crystal; symmetry; system; functional; remark; result
RhTlCs2Cl6; Fm-3m, no. 225; tellurium replacing chlorine, 1/24 substitution; LDA; -; "net μ_spin per cell 1 μB; maximum spin magnetic moment on a single atom 0.329 μB"
greenockite (CdS); -; tungsten replacing cadmium, 1/18 substitution; PBEsol; doubtful: the moment doesn't fit the electron count, so bands are partly filled on this k-mesh; "net μ_spin per cell 0.505 μB; maximum spin magnetic moment on a single atom 0.232 μB"
Al2B4N5P; P1, no. 1; carbon replacing nitrogen (site 2 of 3), 1/15 substitution; rev-vdW-DF2; doubtful: the cell isn't fully relaxed; "net μ_spin per cell 0.999 μB; maximum spin magnetic moment on a single atom 0.104 μB"
BeCs2O2; C2/m, no. 12; neutral hydrogen at an interstitial site, 30-atom supercell; r2SCAN; -; "net μ_spin per cell 0.926 μB; maximum spin magnetic moment on a single atom 0.044 μB"
YSc2AlN4; R-3m; neutral Al vacancy, 32-atom cell; LDA; doubtful: the moment doesn't fit the electron count, so bands are partly filled on this k-mesh; "net μ_spin per cell 1.208 μB; maximum spin magnetic moment on a single atom 0.110 μB"
ordered CaSn0.75Ge0.25N2; R-3m, no. 166; neutral calcium vacancy (site 1 of 2), 32-atom supercell; r2SCAN+D3(BJ); -; "net μ_spin per cell 1.969 μB; maximum spin magnetic moment on a single atom 0.161 μB"
AlGaBN3; P2_1, no. 4; neutral gallium vacancy, 36-atom supercell; r2SCAN+D4; doubtful: the cell isn't fully relaxed; "net μ_spin per cell 3 μB; maximum spin magnetic moment on a single atom 0.514 μB"
Cs4Au2AsBi; Amm2, no. 38; germanium replacing bismuth, 1/4 substitution; PBEsol; -; "net μ_spin per cell 1 μB; maximum spin magnetic moment on a single atom 0.191 μB"
TaRu2In; P4/mmm; Ge substituting for In, 1 in 8; r2SCAN+D3(BJ)-ATM; doubtful: the moment doesn't fit the electron count, so bands are partly filled on this k-mesh; "net μ_spin per cell 1.397 μB; maximum spin magnetic moment on a single atom 0.113 μB"
monoclinic Ag2CO3; -; cobalt replacing carbon, 1/6 substitution; r2SCAN; doubtful: the moment doesn't fit the electron count, so bands are partly filled on this k-mesh; "net μ_spin per cell 4 μB; maximum spin magnetic moment on a single atom 2.723 μB"
LiN3; R-3m, no. 166; carbon replacing nitrogen (1-fold site), 1/24 substitution; LDA; -; "net μ_spin per cell 1 μB; maximum spin magnetic moment on a single atom 0.429 μB"
CoN2O2I; Pnma, no. 62; carbon replacing nitrogen (site 1 of 2), 1/16 substitution; HSE06+D3(BJ); -; net μ_spin per cell 1 μB
UCa3O6; R-3, no. 148; neutral uranium vacancy (site 1 of 2), 40-atom supercell; PBEsol+U+D4; -; "net μ_spin per cell 6 μB; maximum spin magnetic moment on a single atom 0.886 μB"
β-NiB4O7; -; germanium replacing boron (site 2 of 2), 12.5% Ge substitution; WC; -; "net μ_spin per cell 3 μB; maximum spin magnetic moment on a single atom 1.348 μB"
Pt12Ni3Cu; P4/mmm; Ag substituting for Pt (site 3 of 5), 4.17% Ag; AM05; doubtful; net μ_spin per cell 5.008 μB
HgGeF6; R-3, no. 148; indium replacing mercury, 1/4 substitution; PBEsol; doubtful; "net μ_spin per cell 0.236 μB; maximum spin magnetic moment on a single atom 0.017 μB"
AgCd2GaS4; Pmn21; Ni substituting for Ga, 1 in 4; PBEsol; -; "net μ_spin per cell 2.996 μB; maximum spin magnetic moment on a single atom 1.322 μB"
CuSiO3; Pmma, no. 51; calcium replacing copper, 1/8 substitution; rVV10; not the ground state; "net μ_spin per cell 7 μB; maximum spin magnetic moment on a single atom 0.671 μB"
GaAl6PAs6; R3m; neutral As vacancy (site 2 of 6), 42-atom cell; LDA; doubtful: the moment doesn't fit the electron count, so bands are partly filled on this k-mesh; "net μ_spin per cell 0.644 μB; maximum spin magnetic moment on a single atom 0.053 μB"
Li2MgCoF6; R3; neutral Li vacancy (3-fold site), 40-atom cell; PBEsol; -; "net μ_spin per cell 13 μB; maximum spin magnetic moment on a single atom 2.796 μB"
Mn2GeBr6; C2/m, no. 12; copper replacing manganese, 1/8 substitution; rVV10; doubtful: it relaxed to a cell whose proportions differ from the given one's by over 8%; "net μ_spin per cell 34 μB; maximum spin magnetic moment on a single atom 4.501 μB"
CsCl-type CoSi; Pm-3m, no. 221; indium replacing cobalt, 3.12% In substitution; PBEsol; doubtful; net μ_spin per cell 11.87 μB
K4Cu2SbBi; Amm2, no. 38; selenium replacing antimony, 1/4 substitution; PBEsol+D3(BJ); doubtful; "net μ_spin per cell 0.234 μB; maximum spin magnetic moment on a single atom 0.016 μB"
tetragonal SiS2; I-42d, no. 122; antimony replacing silicon, 1/8 substitution; LAK; -; "net μ_spin per cell 1 μB; maximum spin magnetic moment on a single atom 0.134 μB"
Cs3IrO4; I4/mmm; N substituting for O, 1 in 16; r2SCAN+D3(BJ)-ATM; -; "net μ_spin per cell 7 μB; maximum spin magnetic moment on a single atom 0.784 μB"
CsMnCl3; Pm-3m; neutral H interstitial, 30-atom cell; BEEF-vdW; -; "net μ_spin per cell 1 μB; maximum spin magnetic moment on a single atom 4.421 μB"
TlBa2PCl2; P-6m2, no. 187; neutral thallium antisite on the barium site, 24-atom supercell; mBJ; -; "net μ_spin per cell 1 μB; maximum spin magnetic moment on a single atom 0.105 μB"
ZrGeSiN4; I2_12_12_1, no. 24; bismuth replacing germanium, 1/4 substitution; LDA; doubtful; "net μ_spin per cell 0.276 μB; maximum spin magnetic moment on a single atom 0.074 μB"
BiSnRb; P6_3mc, no. 186; gallium replacing tin, 1/8 substitution; mBEEF; doubtful: the moment doesn't fit the electron count, so bands are partly filled on this k-mesh; "net μ_spin per cell 0.778 μB; maximum spin magnetic moment on a single atom 0.115 μB"
PtN2O2; R-3m, no. 166; silver replacing platinum, 1/7 substitution; N12; -; "net μ_spin per cell 3.003 μB; maximum spin magnetic moment on a single atom 0.585 μB"
Al9Mn3Si; P6_3/mmc, no. 194; zinc replacing aluminum (13-fold site), 1/18 substitution; SOGGA11; doubtful; "net μ_spin per cell 0.003 μB; maximum spin magnetic moment on a single atom 0.002 μB"
beta-Ca3N2; -; bismuth replacing calcium, 1/18 substitution; LDA; -; "net μ_spin per cell 1 μB; maximum spin magnetic moment on a single atom 0.186 μB"